{"compound": "gaseous Cr(CO)4(N2)⁺", "system": "quartet, cation of: tetracarbonyl(dinitrogen)chromium", "method": "ωB97X-D3(BJ)", "remark": "a ground state's spin is unsure", "Cr Hirshfeld charge [e]": 0.39, "net charge on each carbonyl ligand from Hirshfeld population analysis [e]": 0.11, "Hirshfeld charge q(N₂) [e]": 0.16, "Hirshfeld spin population on the Cr atom": 2.76, "Hirshfeld spin density on each carbonyl ligand": 0.04, "Hirshfeld spin population on the dinitrogen ligand": 0.07}
{"compound": "gaseous Cr(CO)4(PH3)", "system": "name: tetracarbonyl(phosphine)chromium", "method": "ωB97X-D3(BJ)", "Cr Hirshfeld charge [e]": 0.23, "lowest Hirshfeld charge on any carbonyl ligand [e]": -0.14, "most positive stockholder (Hirshfeld) charge on a single carbon monoxide ligand [e]": -0.08, "sum of Hirshfeld atomic charges over the phosphine ligand [e]": 0.17}